## tribarium silicate (Ba$_3$SiO$_5$) (I4/mcm, tetragonal), Pt$_{\mathrm{Si}}$ center, 1 in 4
PBEsol results
total spin moment per cell: 2 μ_B
largest local spin magnetic moment μ$_{spin}$: 0.621 μ_B

## Cu$_5$Ag$_2$Ni (Pmmm, orthorhombic), V$_{\mathrm{Ni}}^{0}$ center, 32-atom cell
TM results
D(E) averaged from about 0.4 eV below to about 0.4 eV above E$_F$: 0.417 states/eV per atom

## InZnGeN$_3$ (P2$_1$, monoclinic), Al$_{\mathrm{Ge}}$ center, 1 in 6
LDA results
remark: doubtful: it includes the strain energy of another functional's geometry
ΔE$_{sub}$: -0.57 eV

## SnZnCu$_2$SSe$_3$ (P1, triclinic), Pb$_{\mathrm{Sn}}$ center, 1 in 4
MS1 results
remark: doubtful: it includes the strain energy of another functional's geometry
ΔE$_{sub}$: 0.59 eV

## HfGe(010) surface (Cmcm, orthorhombic), 10.0 Å film
PBEsol results
work function Φ: 3.82 eV

## SnZnCu$_2$O$_4$ (Pmm2, orthorhombic)
LDA results
D(E) averaged from about 0.4 eV below to about 0.4 eV above E$_F$: 0.458 states/eV per atom
largest local spin magnetic moment μ$_{spin}$: 0.000 μ_B

## Zn$_2$CdSeTe$_2$(100) surface (I-4m2, tetragonal), 6.4 Å film
HSE06 results
E$_{vac}$ − E$_{CBM}$: 3.57 eV

## PoSbBr (P3m1), sheet, 2 layers
HSE06+D3(BJ) results
remark: doubtful
E$_{vac}$ − E$_{CBM}$: 6.30 eV

## ordered Ba$_{0.5}$Sr$_{0.5}$, slab cut parallel to the (001) plane, about 10 Å thick, with Ca for the outermost Sr
PBEsol results
average nearest-neighbor distance: 4.058 Å
vertical distance between the top and bottom atoms: 7.386 Å
substituent–host NN distance in the slab: 3.988 Å

## ordered In$_{0.75}$Ga$_{0.25}$Te$_{0.125}$Se$_{0.875}$ (Cm, monoclinic), two-dimensional structure, 1 layer
HSE06+D3 results
calculated energy band gap: 2.34 eV

## Ca2GaBi4 (I4/mmm), neutral Ga-on-Bi antisite, 28-atom cell
HSE06 results
D(E) averaged from about 0.4 eV below to about 0.4 eV above E$_F$: 0.383 states/eV per atom

## θ-aluminium oxide (C2/m, monoclinic), Nb$_{\mathrm{Al}}$ center (6-fold site), 1 in 12
PBEsol results
remark: doubtful: differences from other cells or methods may come from unequal k-meshes, smearings or other settings
largest local spin magnetic moment μ$_{spin}$: 1.050 μ_B

## NiEr2BaO5(100) surface (Immm), 3.7-Å-thick slab
PBEsol results
E$_{vac}$ − E$_{CBM}$: 3.38 eV

## Sn$_2$Tl$_2$S$_3$ (C2/c, monoclinic), Ge$_{\mathrm{Sn}}$ center, 1 in 8
PBEsol results
ΔE$_{sub}$: 0.43 eV

## MnCr$_5$Si$_2$ (P-4m2, tetragonal), Si$_{\mathrm{Cr}}^{0}$ center (site 2 of 2), 32-atom cell, from the pure elements
rSCAN results
remark: doubtful: it includes the strain energy of another functional's geometry
formation energy E$_f$: 0.72 eV

## Zn$_2$LiCu$_2$Au$_4$ (C2/m, monoclinic)
HSE06 results
cell volume per atom: 15.1 Å3/atom

## YScB4 (P6/mmm), neutral C interstitial, 24-atom cell
HSE12s results
D(E) averaged from about 0.4 eV below to about 0.4 eV above E$_F$: 0.229 states/eV per atom

## Al$_4$InAg$_3$La$_2$ (P-4m2, tetragonal), Mg$_{\mathrm{Ag}}$ center (5-fold site), 1 in 12
r2SCAN results
ΔE$_{sub}$: 0.77 eV

## Ba2S (P4/nmm), neutral Ba vacancy (13-fold site), 24-atom cell
PBEsol results
D(E) averaged from about 0.4 eV below to about 0.4 eV above E$_F$: 0.868 states/eV per atom

## Ir7SbSi10 (Cm), close pair
HISS results
remark: doubtful: the cells may differ in a second way, such as a distortion that only some of them made, so their differences needn't come from the stated change
D(E) averaged from about 0.4 eV below to about 0.4 eV above E$_F$: 0.116 states/eV per atom

## ordered Na$_2$Al$_{0.5}$Ga$_{0.5}$F$_5$ (C2/m, monoclinic)
r2SCAN results
average electron effective mass: 0.60 m0

## Ta2Ru5As (Pbam)
PBEsol results
Debye temperature from elastic constants: 429.6 K

## MnMg$_2$CaSe$_4$ (Fmmm, orthorhombic), V$_{\mathrm{Mg}}^{0}$ center, 32-atom cell, from the pure elements
MACE-MPA-0 (machine-learned potential) results
formation energy E$_f$: 1.94 eV

## RhIrLa$_2$Mg$_4$(010) surface (Amm2, orthorhombic), 6.2 Å film
HSE06 results
D(E) averaged from about 0.2 eV below to about 0.2 eV above E$_F$: 0.516 states/eV per atom